DFT results

| Compound | Symmetry | Case | Method | Remark | Computed VBM–CBM gap [eV] | experimental value |
|---|---|---|---|---|---|---|
| In4GaAlN6 | P3 | +4.5% shear strain between [11-20] and [1-100] | GGA-PBEsol | - | 0.31 | - |
| C6H9FO4 | P212121, #19 | - | HSE06+D3(BJ) | - | 6.00 | - |
| LiO3Ta | Pm-3m, #221 | - | B3LYP | - | 4.10 | LiO3Ta (R3c): band gap 4.7 eV |
| LuP2Sc | R-3m, #166 | - | WC | - | 0.00 | - |
| Br4Ge | C2/c, #15 | at 8 GPa | HSE12s | - | 3.75 | - |
| GaSbSeTe2 | R3m, #160 | at 2 GPa | r2SCAN+D3(BJ) | - | 0.00 | - |
| InGa3BAs5 | R3m | at 8 GPa | HSE03 | - | 0.00 | - |
| Bi2O6W | Aea2, #41 | -1% biaxial strain in the (100) plane | DD-RSH-CAM | - | 4.06 | - |
| Cl2H5P | Imm2, #44 | - | HSE06+D3(BJ) | - | 6.59 | - |
| InGaAsSb | P4/mmm | at 1.5 GPa | HSE | - | 0.00 | - |
| In4La3Y | P4/mmm, #123 | +4.5% uniaxial strain along [100] | HSE | - | 0.00 | - |
| Se2Sn3Te | Cmc21, #36 | - | CAM-B3LYP | doubtful | 2.88 | - |
| Bi2PbS4 | R-3m, #166 | -3% biaxial strain in the (0001) plane, other dimensions held | evGW@r2SCAN | - | 1.13 | - |
| C4H20B4Cl2N2O6 | P-1, #2 | +2.4% uniaxial strain along [010], other dimensions held | mBJ | - | 6.19 | - |
| Ag2CuO4P | P1, #1 | -0.8% uniaxial strain along [001] | LAK | - | 0.68 | - |
| AgCN | P6mm, #183 | - | HSE06+D3 | - | 3.36 | - |
| InPF6 | R-3 | - | HSE | - | 5.96 | - |
| NiSe2 | P63mc, #186 | - | LDA | - | 0.00 | - |
| Ti3CoBi | P21/m | - | SG4 | - | 0.00 | - |
| CdEu2In6 | P-3m1, #164 | - | HSE | - | 0.00 | - |
| PbAl2S4 | I422 | - | vdW-DF2 | - | 2.12 | - |
| Mo2NbW5 | I4/mmm, #139 | - | r²SCAN | - | 0.00 | - |
| C18H14N2S4 | P21/c, #14 | +1% biaxial strain in the (100) plane | HSE06+D3(BJ) | - | 3.02 | - |
| Y3PbC | Pm-3m | -1.6% biaxial strain in the (110) plane | HSE | - | 0.00 | - |
| As5BGa6N2 | Cm, #8 | - | HSE | - | 0.96 | - |
| C2N2Te3 | Pnma, #62 | +3.6% biaxial strain in the (100) plane, other dimensions held | HSE06+D3(BJ) | - | 2.42 | - |
| Rb2CuAuI6 | I4/mmm | - | CAM-B3LYP | - | 3.73 | - |
| Co2OS | Pmmn, #59 | - | HSE | doubtful: a missing or small moment may come from starting with too little spin, or none | 0.00 | - |
| Be2CdSe3 | Cc, #9 | - | HSE | - | 3.36 | - |
| Mg3Hg3Se5Te | C2/m | - | HSE | - | 0.00 | - |
| CS2 | P42/mnm, #136 | at 1.5 GPa | r2SCAN+D3(BJ) | - | 2.65 | - |
| S3Se5W4 | Pm, #6 | -0.8% biaxial strain in the (001) plane | HSE06@PBE | - | 1.39 | - |